First-principles data

the Al adatom on the Al/Lu-terminated L1_2 Al3Lu(111) surface (without surface reconstruction) was studied in DFT (r2SCAN) (remark: not checked against measurements; this ideal face wouldn't be stable in equilibrium), where its effective formation energy E_f,eff at T = 300 °C, referenced to the stoichiometric bulk equals -0.16 eV.
MoO2F on Mo(111) was studied in RPBE//rev-vdW-DF2 (remark: the same calculation in rev-vdW-DF2 missed its lab check on binding energies), where its harmonic Gibbs free energy of adsorption at 10 Pa and 200 °C equals -3.63 eV, its harmonic Gibbs free energy of adsorption at 10 Pa and 300 °C equals -3.32 eV and its harmonic Gibbs free energy of adsorption at 10 Pa and 400 °C equals -3.01 eV.
The initial uptake of tricarbonyl(trimethylenemethane)ruthenium after the inhibitor 3-hexyne (100 Pa; a full layer wherever it stays) on bare ruthenium(0001) versus amorphous HfO2, OH coverage 6.7 nm⁻² (P_prec = 10 Pa) was studied in transition-state theory on optB88-vdW//r2SCAN+rVV10 (no better than guessing on published processes) (remark: r2SCAN+rVV10 missed its lab check on sticking probabilities; first steps on ideal surfaces, not a film's selectivity; one patch of a glass that a learned potential made; the limits are for a further step that takes 1 s or no time; this approach missed its lab check on selectivity; uptake on Ru(0001) is rough), where its lower bound on log10 of the ratio of uptake rates, Ru(0001) to HfO2, at 150 °C equals -12.4, its lower bound on log10 of the ratio of uptake rates, Ru(0001) to HfO2, at 250 °C equals -10.0, its lower bound on log10 of the ratio of uptake rates, Ru(0001) to HfO2, at 350 °C equals -8.3, its upper limit of log10(R_Ru(0001)/R_HfO2) for uptake at 150 °C equals -10.5, its upper limit of log10(R_Ru(0001)/R_HfO2) for uptake at 250 °C equals -8.0 and its upper limit of log10(R_Ru(0001)/R_HfO2) for uptake at 350 °C equals -6.8.
Within r2SCAN+rVV10, an M-phase (P21/c) Hf0.5Zr0.5O2 (011) film with 10 layers of metal ions and vacuum on both sides (clean surfaces, Hf and Zr occupying alternate lattice planes) (remark: not checked against measurements) is found to have an average bond length in cation layer 1 from the surface (averaged over both surfaces) of 2.070 Å, an average bond length in cation layer 2 from the surface (averaged over both surfaces) of 2.128 Å, an average bond length in cation layer 3 from the surface (averaged over both surfaces) of 2.131 Å, an average bond length in cation layer 4 from the surface (averaged over both surfaces) of 2.136 Å and an average bond length in cation layer 5 from the surface (averaged over both surfaces) of 2.134 Å.